Q: What does ωB97M-V//PBE0-D3(BJ) give for the gas-phase reaction Al(CH2CHCH2)(N(CH3)2)2 → Al(CH2CHCH)(N(CH3)2) + HN(CH3)2 (remark: not checked against measurements)?
A: The reaction enthalpy at 298 K is 162.8 kJ/mol.

Q: What does ωB97M-V//PBE0-D3(BJ) give for the gas-phase reaction Al(CH3CH(CH2)CH3)Cl2 → AlHCl2 + CH3C(CH2)CH3 (remark: this method missed its lab check)?
A: The reaction enthalpy at 298 K is 114.5 kJ/mol.

Task: estimate the ωB97M-V//ωB97X-D3(BJ) result for the gas-phase reaction HfCp2Cl2 + HOSiH2OSiH2OH → Hf(OSiH2OSiH2OH)Cp2Cl + HCl (second reactant: a molecular model of a pair of neighbouring silanols; surface modeled: silica) (remark: not checked against measurements).
Answer: reaction enthalpy at 298 K -14.1 kJ/mol, Gibbs energy of reaction at 100 °C and 1 bar 5.7 kJ/mol, Gibbs energy of reaction at 200 °C and 1 bar 11.7 kJ/mol, Gibbs energy of reaction at 300 °C and 1 bar 17.8 kJ/mol and Gibbs energy of reaction at 400 °C and 1 bar 23.9 kJ/mol

Task: estimate the PBE0-D3(BJ) result for the gas-phase reaction TaCl4(NiPr2) → TaHCl4 + iPrN=CMe2 (remark: not checked against measurements).
Answer: reaction enthalpy at 298 K 190.2 kJ/mol and reaction entropy at 298 K and 1 bar 197 J/(mol K)

Q: What does r2SCAN-D4//PBE0-D3(BJ) give for the gas-phase reaction Cd(OiPr)2 → Cd(OH)(OiPr) + propene (remark: not checked against measurements)?
A: The reaction enthalpy at 298 K is 67.8 kJ/mol.

Task: estimate the PBE0-D3(BJ)//ωB97X-D3(BJ) result for the vapor-phase conversion of ZrF₄ and BH₃ into ZrHF₃ and BH₂F by exchange of ligands (remark: not checked against measurements).
Answer: reaction enthalpy at 298 K 68.6 kJ/mol

Q: What does r2SCAN-D4//ωB97X-D3(BJ) give for the gas-phase oxidative addition NbCp(CO)3 + H2 → NbH2Cp(CO)3 (remark: the same calculation in ωB97M-V missed its lab check on transition metals' reaction enthalpies)?
A: The reaction enthalpy at 298 K is -70.7 kJ/mol.

Task: estimate the rev-vdW-DF2//PBE0-D3(BJ) result for the gas-phase reaction Al(CH3CH(CH3)O)(C2H5)2 → Al(CH3CH(CH3)O)(C2H5) + C2H5 (remark: not checked against measurements).
Answer: reaction enthalpy at 298 K 294.9 kJ/mol

Task: estimate the ωB97M(2)//PBE0-D3(BJ) result for the gas-phase reaction Ru(cod)(CO)3 → Ru(cod)(CO)2 + CO (cod: 1,5-cyclooctadiene) (remark: the same calculation in ωB97M-V missed its lab check).
Answer: reaction enthalpy at 298 K 144.5 kJ/mol

Q: What does r2SCAN+rVV10//PBE0-D3(BJ) give for the gas-phase reaction Ta(CH3)3Cl2 → Ta(CH3)3Cl + Cl (remark: not checked against measurements)?
A: The reaction enthalpy at 298 K is 433.1 kJ/mol.

Task: estimate the r2SCAN-D4//ωB97X-D3(BJ) result for the vapor-phase conversion of SiH(CH₃)₃ and Zn(C₂H₅)₂ into Si(CH₂CH₃)(CH₃)₃ and ZnH(C₂H₅) by exchange of ligands (remark: not checked against measurements).
Answer: reaction enthalpy at 298 K -26.6 kJ/mol

Q: What does PBE0-D3(BJ) give for the gas-phase reaction Pb(OiPr)2 → PbH(OiPr) + Me2CO (remark: not checked against measurements)?
A: The reaction enthalpy at 298 K is 112.2 kJ/mol and the reaction entropy at 298 K and 1 bar is 180 J/(mol K).